First-principles data

Rb2Hf2O5 [P4/mmm] | DFT (PBEsol) | shear modulus (Hill average): 45.35 GPa | Young's modulus (Hill average): 117.5 GPa | elastic constant C11: 188.2 GPa | elastic constant C12: 135.6 GPa | elastic constant C13: 46.92 GPa
Ga3B3N5Sb [P3m1] | r2SCAN+rVV10 | volume: 10.6 Å³ per atom
PbSi2Ge3 [Cm, no. 8] | MACE-MPA-0 (machine-learned potential) (remark: without LO-TO splitting) | top optical phonon: 312 cm⁻¹
WCoP [Pnma, no. 62], (001) plane strained biaxially by -1.5% | DFT (PBE) | lattice constant a: 5.702 Å | lattice constant b: 3.697 Å | lattice constant c: 6.834 Å | density: 12.62 g/cm³ | mean distance to the nearest neighbour: 2.242 Å | shortest distance from W to its first shell of neighbours: 2.396 Å
Pb2SnCGe2 [I-4m2, no. 119] | DFT (PBEsol) | density of states within about 0.2 eV of the Fermi level: 0.290 states/eV per atom
GeSi3 [Cm, no. 8], under uniaxial strain of +2% in the [001] direction, other dimensions fixed | PBE0 | calculated band gap: 1.62 eV
Al2PSb [R3m] | DFT (PBEsol) | shear modulus (Hill average): 35.34 GPa | Young's modulus (Hill average): 89.90 GPa | elastic constant C11: 117.8 GPa | elastic constant C12: 40.66 GPa | elastic constant C13: 35.61 GPa
Mo3HfN4 [P-3m1, no. 164], (0001) plane strained biaxially by -1.5% | r2SCAN meta-GGA | strain normal to the (0001) plane: 0.900 %